DFT results

Within RPBE, the Σ11 (441)/(-2-25)[1-10] asymmetric tilt grain boundary in CsCl-type RhAl (remark: not checked against measurements) is found to have a work of separation of 2.40 J m⁻².

Within RPBE, the (201)[010] symmetric tilt grain boundary in β-Sn (remark: not checked against measurements; a lower structure may exist; the work of separation may be too high; the cut leaves faces that lie above the crystal's plain ones; may depend on the cell's size; the boundary is a wide layer) is found to have a work of separation of 0.51 J m⁻².

Within RPBE, the Σ3(552)/(112)[1-10] asymmetric tilt boundary of body-centered cubic niobium (remark: not checked against measurements) is found to have a work of separation of 3.20 J m⁻².

Within r2SCAN, the Σ53 (720)[001] symmetric tilt grain boundary in fcc Al (remark: not checked against measurements; the work of separation may be too high) is found to have a work of separation of 1.64 J m⁻².